First-principles data

aluminum (110) surface, bare before adsorption, with 17.8 × 10¹⁴ Cl atoms/cm² adsorbed, removal of one surface atom as AlCl2(g), 0.90 nm² supercell by RPBE//r2SCAN+rVV10 (remark: not checked against measurements; a rebuilt layer, which a real surface needn't reach; an upper bound) -> removal energy (at the easiest site found, with any ligands taken from the surface) 1.38 eV
4H-SiC(0001), with one H on each top Si atom, after adsorbing 4.1 HF per nm², removal of one surface atom as SiF3(g), 0.98 nm² supercell by r2SCAN+rVV10 (remark: not checked against measurements; a rebuilt layer, which a real surface needn't reach; an upper bound; on the hexagonally stacked one of this polytype's two terraces) -> removal energy (at the easiest site found, with any ligands taken from the surface) 4.15 eV
rearranged form of hydroxylated hexagonal La2O3(0001), with OH, after adsorbing 1.7 HCl per nm², removal of one surface atom as H2O(g), 1.20 nm² cell by r2SCAN+rVV10 (remark: not checked against measurements; a rebuilt layer, which a real surface needn't reach; an upper bound) -> removal energy (at the easiest site found, with any ligands taken from the surface) 1.75 eV
Ge(100)-p(2×2) + 1.6 HCl/nm², adsorbed on the bare buckled-dimer surface, removal of one surface atom as GeCl(g), 1.28 nm² supercell by rev-vdW-DF2//r2SCAN+rVV10 (remark: not checked against measurements; an upper bound) -> removal energy (at the easiest site found, with any ligands taken from the surface) 4.21 eV
initially bare TiN(111), ending in Ti, after replacing 6.5 N per nm² by 3 Cl each, removal of one surface atom as TiCl4(g), 0.93 nm² cell by rev-vdW-DF2//r2SCAN+rVV10 (remark: not checked against measurements; a rebuilt layer, which a real surface needn't reach; an upper bound; r2SCAN+rVV10's magnetism here may be an artefact; the slab may be too thin) -> removal energy (at the easiest site found, with any ligands taken from the surface) 2.36 eV
clean p(2×2)-reconstructed Si(100) surface with asymmetric (buckled) dimers after uptake of 6.8 H atoms/nm², removal of one surface atom as SiH2(g), 1.18 nm² supercell by r2SCAN+rVV10 (remark: not checked against measurements; an upper bound) -> removal energy (at the easiest site found, with any ligands taken from the surface) 6.80 eV
hydroxylated anatase TiO2(001), with 4.7 terminal OH per nm², after adsorbing 1.6 HF per nm², removal of one surface atom as H2O(g), 1.28 nm² cell by rev-vdW-DF2//r2SCAN+rVV10 (remark: not checked against measurements; a rebuilt layer, which a real surface needn't reach; an upper bound) -> removal energy (at the easiest site found, with any ligands taken from the surface) 0.94 eV
initially bare monoclinic HfO2(-111), after adsorbing 10.7 HBr per nm², removal of one surface atom as HfBr4(g), 1.31 nm² cell by RPBE//r2SCAN+rVV10 (remark: not checked against measurements; a rebuilt layer, which a real surface needn't reach; an upper bound) -> removal energy (at the easiest site found, with any ligands taken from the surface) -0.14 eV